First-principles data

Compound  Space group  System  Functional  Remark  Result
YTa3O9  P21/m  -  DFT-HSE06  -  theoretical least direct gap 5.09 eV
tetragonal Mg2Zr3N5  No. 139  -  r2SCAN+rVV10  -  contrast of the reflectance between polarisations at 1064 nm 68 points
tetragonal YZrPd6  No. 123  (111) face  DFT-r2SCAN  -  work function 4.07 eV
trigonal Zr5Al3C7  No. 156  spin-orbit: if heavy  phonons alone in r2SCAN, at 300 K  -  phonon-limited resistivity at 300 K 30.26 μΩ cm; mean free path of electrons at 300 K in r2SCAN, with any correction for spin-orbit coupling 15.7 nm
trigonal K2SnSbCl  No. 156  temperature: 300, bands: hse06, carriers: electrons, doping: 19  perturbation theory (r2SCAN)  -  electronic permittivity, as AMSET was given it 6.6
tetragonal Y2IrAlH12  No. 122  -  r2SCAN with the gap of HSE06, with independent particles  -  film's extinction coefficient k at 193 nm 1.55; film's refractive index n at 193 nm 2.26
rhombohedral Li4Zr3S8  No. 166  -  DFT-r2SCAN  -  electronic permittivity 6.36; lowest optical vibration at Γ 57 cm⁻¹; highest vibration at Γ, with the longitudinal shift 486 cm⁻¹; lowest polar vibration 62 cm⁻¹; static birefringence 3.60
orthorhombic VMn3  No. 71  -  DFT-r2SCAN  the magnetic order is undecided  magnetic moment 0.00 μB/atom